{"compound": "gas-phase reaction In(OtBu)3 + HF → InF(OtBu)2 + tBuOH", "method": "PBE0-D3(BJ)", "remark": "not checked against measurements", "reaction enthalpy at 298 K [kJ/mol]": -23.1, "reaction entropy at 298 K and 1 bar [J/(mol K)]": 48}
{"compound": "gas-phase reaction AlHF2 → AlHF + F", "method": "ωB97M-V//PBE0-D3(BJ)", "remark": "not checked against measurements", "reaction enthalpy at 298 K [kJ/mol]": 659.8}
{"compound": "gas-phase reaction Al(hfac)I2 → AlI2 + hfac", "system": "hfac: hexafluoroacetylacetonate", "method": "PBE0-D3(BJ)", "remark": "not checked against measurements", "reaction enthalpy at 298 K [kJ/mol]": 532.5, "reaction entropy at 298 K and 1 bar [J/(mol K)]": 227}
{"compound": "gas-phase reaction SnH3(NEtMe) → SnH3(NHMe) + C2H4", "method": "CCSD(T)//PBE0-D3(BJ)", "remark": "not checked against measurements", "reaction enthalpy at 298 K [kJ/mol]": 75.6}
{"compound": "protolytic elimination of HF from AlF₃ + N₂H₄ to form Al(NH₂NH)F₂ in the gas phase", "method": "PBE0-D3(BJ)//ωB97X-D3(BJ)", "reaction enthalpy at 298 K [kJ/mol]": 61.4}
{"compound": "gas-phase reaction Hf(CH3)2Cp2 + SiH(NH2)3 → HfH(CH3)Cp2 + Si(CH3)(NH2)3", "system": "second reactant: a molecular model of a hydride on nitride; surface modeled: silicon nitride", "method": "PW6B95-D3(BJ)//ωB97X-D3(BJ)", "remark": "not checked against measurements", "reaction enthalpy at 298 K [kJ/mol]": -17.2}
{"compound": "gas-phase protolysis Ir(C2H4)2Cp + N2H4 → Ir(NH2NH)(C2H4)2 + CpH", "method": "r2SCAN-D4//ωB97X-D3(BJ)", "remark": "the same calculation in ωB97M-V missed its lab check on transition metals' reaction enthalpies", "reaction enthalpy at 298 K [kJ/mol]": 110.2}
{"compound": "gas-phase ligand exchange SiH2Cl2 + Al(N(CH3)2)3 → SiH2ClN(CH3)2 + Al(N(CH3)2)2Cl", "method": "PW6B95-D3(BJ)//ωB97X-D3(BJ)", "remark": "not checked against measurements", "reaction enthalpy at 298 K [kJ/mol]": -59.6}
{"compound": "gas-phase reaction of Pt(CH₃)₂ with NH₃ giving the oxidative-addition product PtH(CH₃)₂(NH₂)", "method": "ωB97M-V//ωB97X-D3(BJ)", "remark": "this method missed its lab check on transition metals' reaction enthalpies; a species has a lower, rearranged form", "reaction enthalpy at 298 K [kJ/mol]": 18.3, "Gibbs energy of reaction at 100 °C and 1 bar [kJ/mol]": 70.7, "Gibbs energy of reaction at 200 °C and 1 bar [kJ/mol]": 84.7, "Gibbs energy of reaction at 300 °C and 1 bar [kJ/mol]": 98.4, "Gibbs energy of reaction at 400 °C and 1 bar [kJ/mol]": 111.9}
{"compound": "the gas-phase reaction Al(CH3CH(CH2)CH3)Cl2 → AlCl2 + CH3CH(CH2)CH3", "method": "r2SCAN-D4//PBE0-D3(BJ)", "remark": "not checked against measurements", "reaction enthalpy at 298 K [kJ/mol]": 304.9}
{"compound": "the gas-phase reaction Al(NMe2)3 + H2S → Al(NMe2)2(SH) + HNMe2", "method": "PBE0-D3(BJ)", "remark": "not checked against measurements", "reaction enthalpy at 298 K [kJ/mol]": -32.8, "reaction entropy at 298 K and 1 bar [J/(mol K)]": 38}
{"compound": "gas-phase silylation reaction AlF₃ + SiH₄ → Al(SiH₃)F₂ + HF", "method": "PBE0-D3(BJ)//ωB97X-D3(BJ)", "remark": "not checked against measurements", "reaction enthalpy at 298 K [kJ/mol]": 145.2}
{"compound": "gas-phase reaction Zn(C2H5)I → ZnI + C2H5", "method": "r2SCAN-D4//PBE0-D3(BJ)", "remark": "not checked against measurements", "reaction enthalpy at 298 K [kJ/mol]": 253.2}
{"compound": "gas-phase reaction MoOCl4 + SiF(OSiH3)3 → MoOCl3F + SiCl(OSiH3)3", "system": "second reactant: a molecular model of a fluoride; surface modeled: silica", "method": "PW6B95-D3(BJ)//ωB97X-D3(BJ)", "remark": "not checked against measurements", "reaction enthalpy at 298 K [kJ/mol]": 43.9}
{"compound": "vapor-phase ligand metathesis of SiH(CH₃)₃ with SiH₂Cl₂ giving SiHCl(CH₃)₂ and SiH₂ClCH₃", "method": "r2SCAN-D4//ωB97X-D3(BJ)", "remark": "not checked against measurements", "reaction enthalpy at 298 K [kJ/mol]": -20.5}
{"compound": "the gas-phase reaction ZnH2 + H2S → ZnH(SH) + H2", "method": "ωB97M(2)//PBE0-D3(BJ)", "remark": "not checked against measurements", "reaction enthalpy at 298 K [kJ/mol]": -82.5}
{"compound": "the gas-phase reaction Sb(OMe)3 + H2O → Sb(OH)(OMe)2 + MeOH", "method": "ωB97M-V//PBE0-D3(BJ)", "remark": "not checked against measurements", "reaction enthalpy at 298 K [kJ/mol]": -0.6, "Gibbs energy of reaction at 298 K and 1 bar [kJ/mol]": -6, "Gibbs energy of reaction at 500 K and 1 bar [kJ/mol]": -10, "Gibbs energy of reaction at 700 K and 1 bar [kJ/mol]": -15}
{"compound": "vapor-phase ligand metathesis of IrF₆ with Zn(C₂H₅)₂ giving Ir(C₂H₅)F₅ and Zn(C₂H₅)F", "method": "PW6B95-D3(BJ)//ωB97X-D3(BJ)", "remark": "not checked against measurements; strong spin-orbit coupling is left out", "reaction enthalpy at 298 K [kJ/mol]": -146.4}
{"compound": "gas-phase reaction MoF4 + NH3 → MoF3(NH2) + HF", "method": "ωB97M(2)//PBE0-D3(BJ)", "remark": "not checked against measurements", "reaction enthalpy at 298 K [kJ/mol]": 37.9}
{"compound": "gas-phase reaction ScBr3 + NH3 → ScBr2(NH2) + HBr", "method": "ωB97M-V//PBE0-D3(BJ)", "remark": "not checked against measurements", "reaction enthalpy at 298 K [kJ/mol]": 85.9, "Gibbs energy of reaction at 298 K and 1 bar [kJ/mol]": 83, "Gibbs energy of reaction at 500 K and 1 bar [kJ/mol]": 80, "Gibbs energy of reaction at 700 K and 1 bar [kJ/mol]": 75}
{"compound": "gas-phase reaction ZrCp(NMe2)3 + H2O → ZrCp(NMe2)2(OH) + HNMe2", "method": "ωB97M-V//PBE0-D3(BJ)", "remark": "not checked against measurements", "reaction enthalpy at 298 K [kJ/mol]": -62.4, "Gibbs energy of reaction at 298 K and 1 bar [kJ/mol]": -71, "Gibbs energy of reaction at 500 K and 1 bar [kJ/mol]": -78, "Gibbs energy of reaction at 700 K and 1 bar [kJ/mol]": -86}
{"compound": "gas-phase reaction La(OMe)3 + NH3 → La(NH2)(OMe)2 + MeOH", "method": "PBE0-D3(BJ)", "remark": "not checked against measurements", "reaction enthalpy at 298 K [kJ/mol]": 85.0, "reaction entropy at 298 K and 1 bar [J/(mol K)]": 13}
{"compound": "gas-phase reaction Sn(OtBu)2 → Sn(OH)(OtBu) + Me2C=CH2", "method": "PBE0-D3(BJ)", "remark": "not checked against measurements", "reaction enthalpy at 298 K [kJ/mol]": 62.4, "reaction entropy at 298 K and 1 bar [J/(mol K)]": 187}
{"compound": "gas-phase reaction Mo(acac)3 + H2 → MoH(acac)2 + Hacac", "system": "acac: acetylacetonato", "method": "r2SCAN-D4//PBE0-D3(BJ)", "remark": "not checked against measurements", "reaction enthalpy at 298 K [kJ/mol]": 195.9}